Crystal  Space group  Case  Functional  Al-N bond length (most elongated bond of this type) under a shear strain of 0% [Å]  Al-N bond length (most elongated bond of this type) under a shear strain of 1.4% [Å]  Al-N bond length (most elongated bond of this type) under a shear strain of 3.5% [Å]  Al-N bond length (most elongated bond of this type) under a shear strain of 7% [Å]  Al-N bond length (most elongated bond of this type) under a shear strain of 10.5% [Å]  Al-N bond length (most elongated bond of this type) under a shear strain of 14% [Å]
aluminum nitride  P63mc, #186  ordered alloy with gallium at a site fraction x = 1/2 on the aluminum sublattice, WZ, AlGaN2 cell, P3m1, net charge 0, full Ga (0001) planes, pure shear on the (10-10)[-12-10] slip system, other σ_ij relaxed  r2SCAN meta-GGA  1.904  1.907  1.912  1.920  1.929  1.937